## hexagonal SnSe (P6_3/mmc)
rSCAN results
density of states within about 0.2 eV of the Fermi energy: 0.157 states/eV per atom
avg. Fermi velocity v_F: 5.850 10⁵ m/s

## orthorhombic AuCs3Ge4 (Pmmn)
PBEsol results
conduction-band effective mass: 0.92 mₑ

## monoclinic Au3AlO6 (C2/m), uniaxial ε_[010] = +1%, ε_⊥ = 0
PBEsol+D3(BJ) results
calculated band gap E_g: 0.6 eV

## trigonal PbGe8C7 (P3m1)
r2SCAN results
density of states within about 0.4 eV of the Fermi energy: 0.199 states/eV per atom

## HfZrB (P2/m)
r2SCAN results
volume per atom: 17 Å³ per atom

## orthorhombic PbH3BrClF (Pnma)
rVV10 results
conduction-band effective mass: 1.29 mₑ

## tetragonal Ga2CuIr2CrTi2 (P-4m2), 100% unlike-species pairs, P-4m2 ordering
r2SCAN results
density of states within about 0.4 eV of the Fermi energy: 0.456 states/eV per atom
spin polarization near the Fermi level: -7.50 %
largest local spin magnetic moment μ_spin: 2.591 μB

## triclinic C12H18Cd2Cl4N6Te2 (P-1)
rVV10 results
remark: doubtful
conduction-band effective mass: 5.26 mₑ

## orthorhombic Ni4Co5WMo2 (Pmm2), at 4 gigapascals
r2SCAN results
volume per atom: 11 Å³ per atom

## tetragonal PbCoCu2Se4 (I-42m)
vdW-DF-cx results
remark: doubtful: it includes the strain energy of another functional's geometry
formation energy: -0.1 eV per atom

## triclinic C10H14O4Pt (P-1)
rVV10 results
remark: doubtful
conduction-band effective mass: 2.81 mₑ

## HfCo5 (Cmmm)
r2SCAN results
density of states within about 0.2 eV of the Fermi energy: 0.630 states/eV per atom
spin polarization near the Fermi level: -56.79 %
largest local spin magnetic moment μ_spin: 1.780 μB